Calculated properties

formula & symmetry & theory & mean free path of electrons at 300 K in r2SCAN [nm] \\
\hline
Ti$_{3}$Tc$_{2}$Ag$_{7}$ intermetallic & P4/mmm, tetragonal & phonons alone in r²SCAN, at 300 K & 13.7 \\
CoSn-type PtTl & - & phonons alone in r²SCAN, at 300 K & 11.2 \\
Ti6H & P-31m & phonons alone in r²SCAN, at 300 K & 1.2 \\
ZrPd$_{3}$ intermetallic & Pm-3m, cubic & phonons alone in r²SCAN, at 300 K & 43.6 \\
SrNi$_{2}$B$_{2}$N & I4/mmm, tetragonal & phonons alone in r²SCAN, at 300 K & 4.2 \\
CsNi$_{2}$In$_{9}$ intermetallic & P6/mmm, hexagonal & phonons alone in r²SCAN, at 300 K & 10.9 \\
BaRhH$_{2}$ (barium rhodium hydride) & P4/mmm, tetragonal & phonons alone in r²SCAN, at 300 K & 30.8 \\
CaW$_{2}$Al$_{4}$ intermetallic & I4/mmm, tetragonal & phonons alone in r²SCAN, at 300 K & 8.4 \\
Zr$_{2}$AsPo$_{2}$ & R-3m, rhombohedral & phonons alone in r²SCAN, at 300 K & 4.7 \\
MgRhH (magnesium rhodium hydride) & I4/mmm, tetragonal & phonons alone in r²SCAN, at 300 K & 23.8 \\
PdTl & P6/mmm & phonons alone in r²SCAN, at 300 K & 8.9 \\
TiV$_{4}$B$_{4}$P$_{3}$ & P3m1, trigonal & phonons alone in r²SCAN, at 300 K & 10.9 \\